Computed values

When the bcc Mo Σ3 (112)[1$\bar{1}$0] coherent twin boundary with N at the boundary (interstitial, 1.37 solute atoms/nm²) is calculated with LAK + Landauer transport (remark: the same calculation in r2SCAN missed its lab check on pure metals' clean boundaries; may not be converged), the specific resistance added to the clean boundary's is 0.1 fΩ m², the specific resistance is 0.766 fΩ m², the mean electron reflection probability is 46.9 % and the Landauer conductance per area is 0.6121 ×10¹⁵ S/m².

We ran r2SCAN + Landauer transport on the Ti-decorated Σ9 (114)[1$\bar{1}$0] symmetric tilt grain boundary in fcc Cu (substitutional at Cu site, 0.92 solute atoms/nm²) (remark: this method missed its lab check on pure metals' clean boundaries; a lower structure may exist; may not be converged) and found that its specific resistance added to the clean boundary's is 0.148 fΩ m², its specific resistance is 0.266 fΩ m², its mean electron reflection probability is 23.1 % and its Landauer conductance per area is 0.8698 ×10¹⁵ S/m².